Computed values

With detailed balance with unit sticking on rev-vdW-DF2, we obtain for BH2OC(CH3)(CHC(CH3)(O)) adsorbed on Mo(110) (remark: this method missed its lab check on binding energies) a log10 of the desorption rate constant in s⁻¹ (200 °C) of -17.3, a log10 of the desorption rate constant in s⁻¹ (300 °C) of -10.8 and a log10 of the desorption rate constant in s⁻¹ (400 °C) of -6.3.